Crystal; Space group; Theory; Calculated least direct gap [eV]
Mg3O2(TeO3); P-1; r2SCAN+rVV10; 2.61